Task: estimate the rev-vdW-DF2 result for the band of the O-H stretch of hydrogen-bonded OH bonded to Si (the higher in wavenumber of 2 such; one mode per cell) at the reacting site before the step O-Ru(C5H5)(CO)2* + H2O → O-Ru(OH)(CO)2* + CpH (earlier: RuCpEt(CO)2 binds at O-H and loses Et as C2H6) on α-cristobalite SiO2(101) surface with 4.9 single silanol groups per nm² (1.6 nm² surface cell).
Answer: mean bond length ⟨r⟩ of the stretching bonds 0.985 angstrom